{"formula": "α-cristobalite SiO2(101) with 4.9 single silanols per nm²", "case": "band of the skeletal bend at CH bonded to two C and Hf (the 2nd highest in wavenumber of 3 such; one mode per cell) at the reacting site after the step O-H* + Hf(MeCp)2Me(OMe) → O-Hf(MeCp)Me(OMe)* + MeCpH, 1.6 nm² cell", "xc": "PBEsol", "remark": "such values missed their lab check in r2SCAN+rVV10; the product may have lower forms", "harm. freq. [cm-1]": 610}
{"formula": "a-InGaZnO4 (6.9 OH/nm²)", "case": "band of the bend of OH bonded to Ga and In (mixed with the bend of OH bonded to two Zn; the lower in wavenumber of 2 such; one mode per cell) at the reacting site before the step O-H* + HfCl4 → O-HfCl3* + HCl, 1.2 nm² per periodic cell", "xc": "rev-vdW-DF2", "remark": "such values missed their lab check in r2SCAN+rVV10; one small patch, and a learned potential made the glass", "harm. freq. [cm-1]": 797}